Simulation summary

With r2SCAN meta-GGA, we obtain for orthorhombic CdSeS (Pmn21) a volume per atom of 23.6 A^3/atom. Calculations on ZrTe2 (P63mc) with r2SCAN+rVV10 yield a volume per atom of 31.3 A^3/atom. With r2SCANh, we obtain for cubic Ga4AsP3 (P-43m) a volume per atom of 20.7 A^3/atom. With r2SCAN+rVV10, we obtain for rhombohedral Co2Si3Te3 (R-3) a volume per atom of 19.3 A^3/atom. With r2SCAN meta-GGA, we obtain for cubic rubidium protactinium tantalum oxide Rb2PaTaO6 (Fm-3m) a volume per atom of 14.9 A^3/atom. With r2SCAN+rVV10, we obtain for tetragonal indium aluminum arsenide In7AlAs8 (P-42m) a volume per atom of 27.4 A^3/atom. With r2SCAN+rVV10, we obtain for Sn3Ge20 (Pm-3n) a volume per atom of 27.3 A^3/atom. With HSE06 hybrid DFT, we obtain for monoclinic strontium mercury zinc oxide Sr7HgZn16O24 (P2/m) a volume per atom of 12.4 A^3/atom.